Computed values

Within r2SCAN ΔSCF on HSE06 geometries, a Zr atom (bonded to 6 O at 1.99 to 2.79 Å and 1 Cl at 2.50 Å; bonded to the added Cl; 1.5 Å into the orthorhombic Hf0.5Zr0.5O2 from the interface) at an O vacancy with added Cl (charge +1; 0.1 Å into the amorphous SiO2 from the interface) in a stack of (100)-oriented orthorhombic Hf0.5Zr0.5O2 on amorphous SiO2 (remark: atoms' shifts narrowly missed their lab check; one small model of the interface; the alloy is an ordered stand-in) is found to have a Zr 3d core-level binding-energy shift relative to the mean line inside the defect-free orthorhombic Hf0.5Zr0.5O2 of 0.36 eV.